Computed values

Calculations on tetragonal Nb4TiO5 (No. 83) with r²SCAN+U yield a net magnetization of 0.00 μ_B/atom.
Calculations on trigonal VRh11O18 (No. 147) with r²SCAN+U yield a formation enthalpy of -1.10 eV atom⁻¹.